| formula | method | ΔEc (second layer relative to the first layer) [eV] | calculated band gap of the first layer [eV] | calculated band gap of the second layer [eV] |
|---|---|---|---|---|
| AlₓGa₁₋ₓN (x = 0.5625)/AlₓGa₁₋ₓN (x = 0.6875) heterojunction (substrate: AlN(0001)) | HSE06 + spin-orbit coupling | 0.182 | 4.539 | 4.797 |